Computed values

Calculations on the recoil ejection of SiF from the surface of 2×1 reconstructed Si0.5Ge0.5(100) surface, each dimer atom bearing one H, with F substituted for H at a density of 1.6 per square nanometre (single-trajectory result for a 7.872 eV outward normal recoil of the whole SiF group, 1 Si-Si and 2 Si-Ge bonds to the surface, Si 1.55 Å below the highest atom, 1.22 nm² cell at 0 K) with r2SCAN molecular dynamics yield a peak restoring force F_max on SiF of 4.37 eV/Å, a SiF height relative to its initial position at maximum force of 1.08 Å, a polar angle of the SiF flight direction upon escape from the surface of 49 deg, a lateral center-of-mass kinetic energy of SiF upon detachment from the surface of 0.46 eV, a kinetic energy of the SiF group about its centre of mass as it comes free of 0.01 eV and an E_k(slab) when the SiF gets clear of the surface of 0.59 eV.